First-principles data

ordered Sn0.125Ge0.875Se (No. 8); rev-vdW-DF2; mixing energy relative to SnSe and GeSe in the Pnma structure: 3.820 meV per atom; directionally averaged hole effective mass (harmonic mean): 0.379 m_e
ordered Sn0.375Ge0.625Se (No. 8); HSE06 (remark: doubtful: it includes the strain energy of another functional's geometry); mixing energy relative to SnSe and GeSe in the Pnma structure: 4.113 meV per atom